First-principles data

wurtzite AlN with Mg on 16.7% of the cation sites and Si on 16.7% of the cation sites, (0001) film at -3% biaxial strain, one quasi-random Al32Mg8Si8N48 cell, single domain; r²SCAN+rVV10 (remark: this method missed its lab check); d33,f along the film normal: 2.17 pm/V
amorphous InGaZnO4 of low density (4.75 g/cm³), O atom (bonded to 3 In; 3.07 Å from the defect) at interstitial H (charge -1; as H on metal; nearest metals Ga at 1.5 Å, In at 3.0 Å, Ga at 3.2 Å, Ga at 3.4 Å and Ga at 3.5 Å); r2SCAN meta-GGA (remark: such values missed their lab check; a learned potential made the glass; usually not the lowest form at this charge); C_Q(¹⁷O): 5.08 MHz; EFG asymmetry parameter η: 0.42
isolated neutral Y–W atom pair, lowest-lying state found, measured from the free-atom dissociation limit; scalar-relativistic PBE0 (remark: not checked against measurements); energy relative to the separated atoms at R = 0.35 Å: 9734.3 eV; energy relative to the separated atoms at R = 0.4 Å: 6683.4 eV; energy relative to the separated atoms at R = 0.45 Å: 4701.5 eV; energy relative to the separated atoms at R = 0.5 Å: 3330.0 eV; energy relative to the separated atoms at R = 0.6 Å: 1746.0 eV; energy relative to the separated atoms at R = 0.7 Å: 993.2 eV
rock salt AlN with Ca on 8.33% of the cation sites and Ge on 8.33% of the cation sites, stress-free, one quasi-random Al40Ca4Ge4N48 cell; r2SCAN meta-GGA (remark: not checked against measurements); lattice parameter a: 4.130 Å
ionizing electron–Rh(SiH₃)(CO) collision in the gas phase that yields the Rh(CO) cation, a neutral SiH₃ fragment and 2 free electrons; ωB97M-V//ωB97X-D3(BJ) (remark: not checked against measurements; unsure, as CCSD(T) disagrees); thermochemical threshold at 0 K: 10.38 eV
gas-phase reaction Mg(OMe)2 → MgH(OMe) + HCHO; PBE0-D3(BJ); magnitude of the imaginary vibrational frequency at the first-order saddle point: 290 cm⁻¹; TS C-H bond distance (cleaving bond): 2.447 Å; TS Mg-O bond distance (cleaving bond): 2.133 Å; length of the incipient Mg-H bond at the first-order saddle point: 1.747 Å
a-SiO₂ (4.1 OH/nm²), band of the skeletal bend at CH bonded to two C (mixed with the skeletal bend at C bonded to two C and Si; the 3rd highest in wavenumber of 3 such; one mode per cell) at the reacting site after the step O-H* + SiPh(OMe)3 → O-SiPh(OMe)2* + MeOH, slab model with a cell area of 1.5 nm²; r²SCAN+rVV10 (remark: such values missed their lab check in r2SCAN+rVV10; one small patch, and a learned potential made the glass; the product may have lower forms); wave number (harmonic): 402 cm⁻¹; vibrational wavenumber in the harmonic approximation with hydrogen exchanged for deuterium: 349 cm⁻¹
gaseous InMe(OH)2, name: dihydroxo(methyl)indium; ωB97X-D3(BJ); In–C distance: 2.114 Å; central atom–ligand distance d(In–O): 1.990 Å; C–In–O angle: 124 degrees; angle O-In-O: 112 degrees